{"formula": "gas-phase dissociative ionization e⁻ + HfF3(NMe2) → HfF2(NMe2) + F⁺ + 2 e⁻", "xc": "B2GP-PLYP-D3(BJ)//ωB97X-D3(BJ)", "remark": "not checked against measurements", "thermochemical onset at 0 K [eV]": 24.24}
{"formula": "dissociative (e,2e) ionization of gas-phase HfCl(OH) to OH⁺ and neutral HfCl", "xc": "r²SCAN-D4//ωB97X-D3(BJ)", "remark": "not checked against measurements; the spin-orbit correction may lower a closed shell slightly too much", "thermochemical onset at 0 K [eV]": 18.78}